DFT results

one Pt atom filling a single Nb vacancy 0.7 Å beneath the Si-terminated (10-12) facet of NbSi<sub>2</sub> by RPBE on rescaled rev-vdW-DF2 geometries (remark: the same calculation in rev-vdW-DF2 missed its lab check on pure metals) -> ΔE<sub>sub</sub> (Pt from Pt(s), Nb to Nb(s)) -0.05 eV, seg. energy (ref. like site at depth 4.1 Å, negative favors this site) -1.50 eV
non-crystalline In–Ga–Zn oxide with [In]:[Ga]:[Zn] = 1:4:1, Ga atom (bonded to 4 O; 3.39 Å from the defect) at an O vacancy holding one H (charge -1; as H on metal; the missing O was bonded to 3 Ga; nearest metals Ga at 1.8 Å, Ga at 2.0 Å, Ga at 2.3 Å, In at 2.8 Å and Ga at 2.9 Å) by LAK on r²SCAN geometries (remark: such values missed their lab check; a learned potential made the glass; metals trap two of the electrons, and in HSE06 such forms are almost never as stable as charge +1; includes a lasting rearrangement of the glass) -> ⁷¹Ga quadrupole coupling constant (C_Q) -23.6 MHz
gas-phase reaction B(OiPr)3 + HF → BF(OiPr)2 + iPrOH by ωB97M(2)//PBE0-D3(BJ) (remark: not checked against measurements; the barrier from the reactants' complex may be much higher) -> one-step enthalpic barrier at 298 K, measured from the isolated reactants 68.5 kJ/mol
non-crystalline In–Ga–Zn oxide with [In]:[Ga]:[Zn] = 3:1:1, O atom (bonded to 3 In and 1 Zn; 2.82 Å from the defect) at an O vacancy holding two H (charge +2; as one H on metal and a hydroxyl; the missing O was bonded to 2 In and 2 Zn; nearest metals In at 2.0 Å, Zn at 2.2 Å, In at 2.4 Å, Zn at 2.7 Å and Zn at 3.1 Å) by r²SCAN (remark: such values missed their lab check; a learned potential made the glass) -> ¹⁷O C_Q 2.50 MHz, EFG asymmetry parameter η 0.64
Ce-doped t-HfO<sub>2</sub> (P42/nmc, 6.25% Ce on cation sites), clamped to the polar phase's (001) plane at -1% biaxial strain, in its own lowest orientation, one quasi-random Hf30Ce2O64 cell by r²SCAN (remark: not checked against measurements) -> average ion-clamped dielectric constant ε<sub>∞</sub> 4.89
TiSi<sub>2</sub> in Fddd, #70, silicon vacancy defect, with a the shortest axis and c the longest by PBEsol + defect scattering theory (remark: not checked against measurements) -> isotropic average of the dilute-limit defect resistivity per at.% 28.5 μΩ cm per at.%
monoclinic ZrO<sub>2</sub> (P21/c) alloyed with Ge at 6.25% of the metal sites, clamped to the polar phase's (001) plane at +1% biaxial strain, in its own lowest orientation, one quasi-random Zr30Ge2O64 cell by r²SCAN+rVV10 -> calculated density 5.845 g/cc, effective polar-mode frequency 349 cm⁻¹
gas-phase reaction SeMe(SiMe3) → SeMe + SiMe3 by CCSD(T)//PBE0-D3(BJ) -> BDE_298 332.5 kJ/mol
gas-phase dissociative electron attachment e⁻ + PMe2(NHMe) → PMe2⁻ + NHMe by CCSD(T)//ωB97X-D3(BJ) (remark: not checked against measurements) -> thermochemical threshold E<sub>th</sub>(0 K) 2.59 eV
Au in Fm-3m, free-standing 0.77 nm diameter [111] nanowire, 19 atoms per repeat by RPBE on rescaled r²SCAN geometries (remark: not checked against measurements; partly reconstructed from the ideal cut) -> energy per atom relative to the bulk crystal at 0 K 0.407 eV/atom, excess energy normalized by the nominal surface area at 0 K 0.69 J/m²
gas-phase dissociative ionization e⁻ + SeMeBr → SeMe⁺ + Br + 2 e⁻ by r²SCAN-D4//ωB97X-D3(BJ) (remark: not checked against measurements) -> thermochemical threshold E<sub>th</sub>(0 K) 11.04 eV
(001)-oriented polar orthorhombic ZrO<sub>2</sub> (space group Pca2_1) between short-circuited hafnium-terminated HfN(111) electrodes, 8 cation planes thick, rock-salt HfN strained to fit the film, abrupt single-domain model, polarization counted from cubic fluorite by RPBE on r²SCAN+rVV10 geometries (remark: the same calculation in HSE06 missed its lab check; a band edge is near the Fermi level in r2SCAN+rVV10, so carriers may spill into the film) -> E<sub>C</sub> − E<sub>F</sub> at the interface that the polarisation points away from 0.79 eV, electron Schottky barrier height with polarization pointing toward the interface 0.15 eV, p-type Schottky barrier with polarisation pointing away from the interface 3.17 eV, hole barrier height for polarization directed toward the interface 3.81 eV